[RPBE on r2SCAN geometries] NiAl [#221], zirconium diffusion via vacancies, Zr_Ni + V_Ni start, lowest-energy pair with Zr on the Al site, rich limits from the elemental phases or spontaneous vacancy formation, competing phases ignored (remark: the same calculation in r2SCAN missed its lab check; an upper bound; diffusion in real samples may be far faster): Q with thermal equilibrium vacancies (Ni-rich limit) = 3.16 eV, Q with thermal equilibrium vacancies (Al-rich limit) = 2.11 eV
[optB86b-vdW on r2SCAN geometries] NbC [Fm-3m], K migration by the vacancy mechanism, on Nb's site, paired with a vacancy of Nb, rich limits set by the pure elements or spontaneous vacancies, ignoring other compounds (remark: the same calculation in r2SCAN missed its lab check; may not be converged with the cell's size; an upper bound; diffusion in real samples may be far faster): Q with thermal equilibrium vacancies (Nb-rich limit) = 7.18 eV, Q with thermal equilibrium vacancies (C-rich limit) = 7.05 eV
[optB86b-vdW on r2SCAN geometries] WC [#187], germanium diffusion via vacancies, C-site species + V_C pair, chemical-potential range cut off by elemental precipitation or spontaneous vacancies, stability against other compounds not imposed (remark: the same calculation in r2SCAN missed its lab check; diffusion in real samples may be far faster): Q with thermal equilibrium vacancies (W-rich limit) = 5.50 eV, Q with thermal equilibrium vacancies (C-rich limit) = 5.99 eV
[r2SCAN meta-GGA] Ti2N [P42/mnm], Bi migration by the vacancy mechanism, on Ti's site, paired with a vacancy of Ti, rich limits set by the pure elements or spontaneous vacancies, ignoring other compounds (remark: this method missed its lab check; diffusion in real samples may be far faster): Q with thermal equilibrium vacancies (Ti-rich limit) = 4.10 eV, Q with thermal equilibrium vacancies (N-rich limit) = 1.90 eV
[RPBE on r2SCAN geometries] NbAl3 [#139], titanium diffusion via vacancies, Al-site species + V_Al pair, chemical-potential range cut off by elemental precipitation or spontaneous vacancies, stability against other compounds not imposed (remark: the same calculation in r2SCAN missed its lab check; an upper bound; diffusion in real samples may be far faster): Q with thermal equilibrium vacancies (Nb-rich limit) = 2.54 eV, Q with thermal equilibrium vacancies (Al-rich limit) = 3.09 eV
[RPBE on r2SCAN geometries] ScAl [#221], chromium diffusion via vacancies, Sc-site species + V_Sc pair, chemical-potential range cut off by elemental precipitation or spontaneous vacancies, stability against other compounds not imposed (remark: the same calculation in r2SCAN missed its lab check; the whole cell distorts, so it may depend on the cell's size; an upper bound; diffusion in real samples may be far faster): Q with thermal equilibrium vacancies (Sc-rich limit) = 2.35 eV, Q with thermal equilibrium vacancies (Al-rich limit) = 1.49 eV
[r2SCAN meta-GGA] Ni2Al3 [#164], manganese diffusion via vacancies, Ni-site species + V_Ni pair, chemical-potential range cut off by elemental precipitation or spontaneous vacancies, stability against other compounds not imposed (remark: this method missed its lab check; the whole cell distorts, so it may depend on the cell's size; diffusion in real samples may be far faster): Q with thermal equilibrium vacancies (Ni-rich limit) = 4.60 eV, Q with thermal equilibrium vacancies (Al-rich limit) = 3.01 eV
[RPBE on r2SCAN geometries] Mo2C [Pbcn], Pd migration by the vacancy mechanism, on Mo's site, paired with a vacancy of Mo, axes a < c < b, rich limits set by the pure elements or spontaneous vacancies, ignoring other compounds (remark: the same calculation in r2SCAN missed its lab check; diffusion in real samples may be far faster): Q with thermal equilibrium vacancies (Mo-rich limit) = 4.82 eV, Q with thermal equilibrium vacancies (C-rich limit) = 4.55 eV